{"formula": "RbAu₄In₆", "sg": "P6̄m2", "xc": "r²SCAN", "DOS within ~0.4 eV of EF [states/eV per atom]": 0.316}
{"formula": "ReMoO₆", "sg": "P42₁2", "case": "at the lattice parameters of WMoO₆", "xc": "PBE", "DOS within ~0.4 eV of EF [states/eV per atom]": 0.219}
{"formula": "hP12-WB2", "sg": "P63/mmc", "case": "-2.4% biaxial strain in the (10-10) plane, other dimensions held", "xc": "LDA", "DOS within ~0.4 eV of EF [states/eV per atom]": 0.239, "energy difference ΔE with respect to the unstrained lattice [meV per atom]": 30.59, "average of the two in-plane principal stresses (tension taken as positive) [GPa]": -24.41}
{"formula": "MoCrO₄", "sg": "Cmm2", "case": "uniaxially strained by +1% along [100]", "xc": "PBE", "DOS within ~0.4 eV of EF [states/eV per atom]": 0.280, "largest local spin magnetic moment μ_spin [μ_B]": 2.527, "energy difference ΔE with respect to the unstrained lattice [meV per atom]": 1.402, "σ_uniaxial (tensile > 0) [GPa]": 4.571}
{"formula": "Ti₄V₃MoN₄", "sg": "Pmm2", "case": "biaxially strained by -3% in the (010) plane", "xc": "PBEsol", "DOS within ~0.4 eV of EF [states/eV per atom]": 0.601, "energy difference ΔE with respect to the unstrained lattice [meV per atom]": 36.32, "average of the two in-plane principal stresses (tension taken as positive) [GPa]": -17.84}
{"formula": "W₃TaS₄Se₄", "sg": "P3m1", "case": "biaxially strained by -0.8% in the (0001) plane", "xc": "LDA", "DOS within ~0.4 eV of EF [states/eV per atom]": 0.192}
{"formula": "WIr₃O₈", "sg": "P2/m", "xc": "r²SCAN", "DOS within ~0.4 eV of EF [states/eV per atom]": 0.466}
{"formula": "GaB₇N₄As₄", "sg": "Pmm2", "xc": "LDA", "DOS within ~0.4 eV of EF [states/eV per atom]": 0.054}
{"formula": "AuCu₃Sn₄", "sg": "C2", "xc": "PBE+D3(BJ)", "DOS within ~0.4 eV of EF [states/eV per atom]": 0.336}
{"formula": "Ca3Cu2O4Cl2", "sg": "I4/mmm", "case": "+1% biaxial strain in the (001) plane", "xc": "TPSS", "remark": "doubtful", "DOS within ~0.4 eV of EF [states/eV per atom]": 0.151}
{"formula": "Hf₃WTi₂N₆", "sg": "C2/m", "xc": "optB88-vdW", "DOS within ~0.4 eV of EF [states/eV per atom]": 0.446}
{"formula": "Ti₃NbO₈", "sg": "P2/m", "xc": "r²SCAN", "remark": "doubtful", "DOS within ~0.4 eV of EF [states/eV per atom]": 0.314}
{"formula": "Nb₂WMoS₈", "sg": "Pmm2", "case": "biaxially strained by +1% in the (010) plane", "xc": "PBE+D3(BJ)", "DOS within ~0.4 eV of EF [states/eV per atom]": 0.432, "energy difference ΔE with respect to the unstrained lattice [meV per atom]": 2.822, "average of the two in-plane principal stresses (tension taken as positive) [GPa]": 2.472}
{"formula": "HfWSi₄", "sg": "P2/c", "xc": "r²SCAN", "DOS within ~0.4 eV of EF [states/eV per atom]": 0.280}
{"formula": "CoPt₃Si₈", "sg": "Cmmm", "case": "uniaxially strained by +1.5% along [001]", "xc": "PBE", "DOS within ~0.4 eV of EF [states/eV per atom]": 0.203, "σ_uniaxial (tensile > 0) [GPa]": 1.806}
{"formula": "NbZr₂Al₃N₆", "sg": "P3m1", "xc": "PBE", "DOS within ~0.4 eV of EF [states/eV per atom]": 0.194}